[AM05] B19 MoRh, +2% biaxial strain parallel to (100), zero out-of-plane strain: electronic density of states near the Fermi level (within about 0.2 eV) = 0.861 states/eV per atom, average electron speed at the Fermi level = 4.618 10⁵ m/s
[r²SCAN] RhNi3Ag4 in R3m, #160: computed Eg = 0.0 eV